DFT results

formula  case  functional  remark  lattice parameter a [Å]  unit-cell dimension along the b axis [Å]  c lattice parameter [Å]
polar Pca2₁ phase of Hf₀.₅Zr₀.₅O₂ doped with N on 3.12% of anion sites and compensated by vacancies on 1.56% of O sites  (001) film, in-plane biaxial strain 0%, a single quasi-random Hf₁₆Zr₁₆O₆₁N₂ configuration  LDA  not checked against measurements  5.194  4.999  5.032